Simulation summary

α-cristobalite SiO2(101) with 4.9 single silanols per nm², after adding 2.5 HCl per nm², one impact of a neutral 25 eV Ar atom, incident along the normal, aimed at a point 0.1 Å from the highest Si atom, on a line that passes 1.16 Å from H 0.5 Å above the top and 0.81 Å from O 0.1 Å below the top, slab at 0 K; PBEsol on r2SCAN geometries (remark: not checked against measurements; a longer run might end differently; one trajectory, not a mean); reaction energy for initial slab + free projectile → relaxed slab + outgoing species at rest: 0.72 eV
bare a-HfO2, recoil ejection of O from the surface, kick along the outward normal to the O atom, which has 4 O-Hf bonds to the surface and lies 2.20 Å below the highest atom, 1.19 nm² cell at 0 K; HSE06 on r2SCAN geometries (remark: not checked against measurements; a learned potential made the glass); unrelaxed removal energy of neutral O (all atoms fixed): 9.06 eV